Calculated properties

DD-r2SCAN run on elemental silicon, In-Te pair (In(Si)–Te(Si)), spin magnetic moments of 0 and 1 μB in charge states +1 and 0, respectively (remark: depends on the cell's size; such values missed their lab check) finished: vertical PL energy, conduction band electron captured by the defect at q = +1 = 0.11 eV, vertical photoionization energy for electron emission from charge state 0 = 0.18 eV, vertical emission energy for radiative hole capture at charge state 0 = 0.97 eV, vertical valence-band-to-defect transition energy, initial charge +1 = 1.04 eV
DFT (r2SCAN) run on m-hafnium(IV) oxide, vacancy-H pair (V(Hf)–H(i)), spin magnetic moments of 1 and 0 μB in charge states -2 and -3, respectively (remark: one charge is never the lowest (negative U); such energies were too low in their lab check) finished: vertical PL energy, conduction band electron captured by the defect at q = -2 = 2.22 eV
DD-r2SCAN run on monoclinic zirconium(IV) oxide in P21/c, monoclinic, O-site C (C(O)), O site with Zr coordination number 3 and average bond distance 2.09 Å, supercell moment 2 μB for charge +2, 1 μB for charge +1, metastable atomic arrangement for charge +2 (remark: one charge is never the lowest (negative U); the host also self-traps holes; such values missed their lab check) finished: vertical emission energy for radiative hole capture at charge state +1 = 2.15 eV, vertical valence-band-to-defect transition energy, initial charge +2 = 4.16 eV
HISS run on α-Al2O3 in R-3c, C on O's site next to interstitial H, net spin 1 μB at charge +2 and 0 μB at charge +1, in a metastable form at charge +2 (remark: one charge is never the lowest (negative U); such values missed their lab check) finished: vertical PL energy, conduction band electron captured by the defect at q = +2 = 4.77 eV, vertical photoionization energy for electron emission from charge state +1 = 8.77 eV, vertical emission energy for radiative hole capture at charge state +1 = 0.68 eV, vertical valence-band-to-defect transition energy, initial charge +2 = 4.68 eV
DFT (r2SCAN) run on wurtzite AlN in P63mc, interstitial N, net spin 1 μB at charge 0 and 0 μB at charge -1 (remark: such energies were too low in their lab check) finished: vertical PL energy, conduction band electron captured by the defect at q = 0 = 1.52 eV, vertical photoionization energy for electron emission from charge state -1 = 3.93 eV, vertical emission energy for radiative hole capture at charge state -1 = 0.98 eV, vertical valence-band-to-defect transition energy, initial charge 0 = 3.39 eV
HISS run on rutile titanium(IV) oxide, Ti-site Mo (Mo(Ti)), spin magnetic moments of 1 and 2 μB in charge states +1 and 0, respectively (remark: depends on the cell's size; such values missed their lab check) finished: vertical PL energy, conduction band electron captured by the defect at q = +1 = 0.25 eV, vertical photoionization energy for electron emission from charge state 0 = 2.36 eV
hybrid DFT (HSE06) run on beta-Ga2O3 in C2/m, N on O's site next to interstitial H, on the O site with 3 Ga neighbours at a mean 1.91 Å, net spin 1 μB at charge +3 and 0 μB at charge +2, in a metastable form at charge +2 (remark: the pair isn't bound at some charges; the host also self-traps holes; such energies were too low in their lab check) finished: vertical emission energy for radiative hole capture at charge state +2 = 0.05 eV, vertical valence-band-to-defect transition energy, initial charge +3 = 3.39 eV
DFT (r2SCAN) run on hexagonal La2O3 in P-3m1, C on O's site, net spin 1 μB at charge +5 and 0 μB at charge +4, in a metastable form at charge +5 (remark: it has rearranged away from the named sites; one charge is never the lowest (negative U); an unsure charge correction; one charge would lose its carrier to a band; such energies were too low in their lab check) finished: vertical PL energy, conduction band electron captured by the defect at q = +5 = 2.81 eV